When Ba$_4$MgIr$_3$O$_{12}$ (#166) is calculated with DFT-r2SCAN, the 5p orbital population per Ba atom (occupied states) is 5.9, the mean energy of the filled barium 5p states measured from the Fermi level is -12.06 eV, the 5d orbital population per Ir atom (occupied states) is 6.5, the mean energy of the filled iridium 5d states measured from the Fermi level is -4.57 eV, the 2p orbital population per O atom (occupied states) is 5.0 and the mean energy of the filled oxygen 2p states measured from the Fermi level is -3.84 eV. When V$_2$WSe$_6$ (#12) is calculated with r2SCAN+rVV10, the theoretical E$_g$ is 0.0 eV. We ran DFT-r2SCAN on K2CoAgH6 (P-3m1) and found that its H quadrupolar coupling constant C$_Q$ (absolute value) is 0.065 MHz and its H NQR frequency ν$_{NQR}$ (highest line) is 0.051 MHz. We ran r2SCAN+U+rVV10 on KNiAsCl$_6$ (#149) and found that its net magnetic moment μ is 0.2 μB per atom. When Zn$_2$P$_2$S$_7$ (#5) is calculated with GW (G₀W₀@r2SCAN), the theoretical E$_g$ is 3.9 eV. When Cs$_2$MoI$_2$Cl$_4$ (#139) is calculated with r2SCAN+U+rVV10, the valence-band hole effective mass within the ab plane is 3.1 m0 and the hole effective mass along the c axis is 2.1 m0. We ran DFT-r2SCAN on ordered Nb$_2$Sn$_{0.5}$Ge$_{0.5}$B (#187) and found that its worst-axis ρ$_{0λ}$ is 21.2 ×10⁻¹⁶ Ω m². We ran DFT-r2SCAN on MnP-type IrSi (Pnma) and found that its ⟨ε$_2$^inter⟩ (800–2500 nm) is 6.1.